First-principles data

compound  case  theory  remark  initial-state part of the C 1s shift (relative to C bonded to 3 H and Al in gaseous AlMe, after adding the adsorbate-free surface's work function) [eV]
Cu(111) (clean surface)  C atom (bonded to 3 H and Al) of intact adsorbed AlMe, 1.14 nm⁻² coverage  r2SCAN ΔSCF on r2SCAN+rVV10 geometries  not checked against measurements  1.08